Simulation summary

When the reaction O-H* + InMe3 → O-InMe2* + CH4 (InMe3 = trimethylindium) at a full inhibitor layer of aniline (bound by aniline + OH* → C6H6N* + H2O; 4.2 per nm²) on amorphous HfO2 with 6.7 OH per nm² (1.19 nm² cell) is calculated with rev-vdW-DF2//r2SCAN+rVV10 (remark: not checked against measurements; one patch of a glass that a learned potential made), the apparent activation energy relative to the separated reactants is 0.97 eV, the barrier height measured from the adsorbed state is 1.51 eV, the inhibitor-induced shift in transition-state energy (inhibited minus uninhibited surface, each at its best site) is 1.53 eV, the final-state energy with products adsorbed, relative to reactants at infinite separation is -0.70 eV and the ΔE<sub>r</sub> for non-interacting reactants going to non-interacting products is -1.30 eV.